Simulation summary

compound	case	functional	remark	lg(k/s⁻¹) for the reaction starting from the adsorbed state, 250 °C
amorphous SiO2 with 4.1 OH per nm²	reaction [C2H3O2]* + Ti(NMe2)4 → NMe2* + [C2H3O2]Ti(NMe2)3 (Ti(NMe2)4 = tetrakis(dimethylamido)titanium) at a full inhibitor layer of acetic acid (bound by AcOH + OH* → C2H3O2* + H2O; 3.4 per nm²), less one molecule per cell,, 1.45 nm² cell, gas at 10 Pa	transition-state theory on HSE06-D3(BJ)//r2SCAN+rVV10	not checked against measurements; an unconfirmed saddle; one patch of a glass that a learned potential made; the slab has a lower form; with estimated vibrations	-0.1